{"compound": "Al2Se2S", "space_group": "Cm, #8", "method": "HSE06+D3(BJ)", "energy of formation [eV/atom]": -1.08}
{"compound": "Cs2RbIrCl6", "space_group": "Fm-3m, #225", "method": "r²SCAN", "energy of formation [eV/atom]": -1.67}
{"compound": "Ti2V3S4Se6", "space_group": "P3m1, #156", "method": "DFT-LDA", "remark": "doubtful: it includes the strain energy of another functional's geometry", "energy of formation [eV/atom]": -0.95}
{"compound": "Y2RuNi3", "space_group": "R-3m, #166", "method": "HSE", "energy of formation [eV/atom]": -0.31}
{"compound": "BaZrP2O8", "space_group": "P-3m1", "method": "HSE", "energy of formation [eV/atom]": -2.98}
{"compound": "Rb3K3Hg3TeSe2", "space_group": "Imm2, #44", "method": "PET-OMAD-S+D3(BJ) (machine-learned potential)", "energy of formation [eV/atom]": -0.76}
{"compound": "Sr2YLaIr", "space_group": "P4/mmm, #123", "method": "GGA-PBEsol", "energy of formation [eV/atom]": 0.04}
{"compound": "TaPO5", "space_group": "P4/nmm, #129", "method": "vdW-DF2", "remark": "doubtful: it includes the strain energy of another functional's geometry", "energy of formation [eV/atom]": -2.71}